{"formula": "T-phase (P42/nmc) HfO2 (101) film with 3 layers of metal ions and vacuum on both sides", "case": "4 oxygen per 45 Å² of each face exchanged for 2 fluorine apiece, indices for lattice parameters 3.6, 3.6 and 5.2 Å", "xc": "LDA on r2SCAN+rVV10 geometries", "remark": "not checked against measurements; it may have no barrier to the lower form; only metastable", "surface energy (mean of both faces, relative to the crystal and free HF and H2O at 0 K) [J/m²]": -0.81, "energy relative to the bulk monoclinic (P21/c) phase and free HF and H2O at 0 K [meV per cation]": -261.7, "energy change from the bare film (per O replaced by 2 F, taking up HF and giving off H2O, negative if favorable) [eV]": -1.589, "magnitude of the difference between its faces' vacuum levels [eV]": 0.00}
{"formula": "a free-standing (001) film of 12 cation layers cut from polar orthorhombic (Pca21) Hf0.5Zr0.5O2", "case": "polar axis c, Hf and Zr in alternate planes, with 1 × (OH⁻ added on the positive face and H⁺ added on the negative face) per 26 Å² cell", "xc": "one-shot HSE06 on r2SCAN+rVV10 orbitals and geometries", "remark": "not checked against measurements", "surface energy (mean of both faces, relative to the crystal and free H2O at 0 K) [J/m²]": 1.23, "energy relative to the bulk monoclinic (P21/c) phase and free H2O at 0 K [meV per cation]": 235.5, "energy of the crystal that it was cut from relative to the bulk monoclinic (P21/c) phase [meV per cation]": 66.7}
{"formula": "Pca2_1 ZrO2 (010) slab in vacuum (6 cation layers)", "case": "c-axis polarization, 2 NH3 added to each side of the slab, in-plane cell area 27 Å²", "xc": "r2SCAN+rVV10", "remark": "not checked against measurements", "surface energy (mean of both faces, relative to the crystal and free NH3 at 0 K) [J/m²]": 0.73, "energy relative to the bulk monoclinic (P21/c) phase and free NH3 at 0 K [meV per cation]": 238.3, "energy of the crystal that it was cut from relative to the bulk monoclinic (P21/c) phase [meV per cation]": 34.8, "energy change from the bare film (per NH3 taken up, negative if favorable) [eV]": -1.141}